r2SCAN+rVV10 predicts that Cs2BiInI6 (Fm-3m) has a cell volume per atom of 48 Å^3/atom.
DFT (r2SCAN) predicts that CaTi4O9 (P4) has a cell volume per atom of 11 Å^3/atom.
r2SCAN+rVV10 predicts that KSc2InS4 (P2/m) has a cell volume per atom of 22 Å^3/atom.
DFT (r2SCAN) gives Ba2YbWO6 (Fm-3m) a density ρ of 8.19 g/cm^3, a ΔE vs. competing phases of -67 meV/atom and an atomisation energy per atom of 6.20 eV/atom.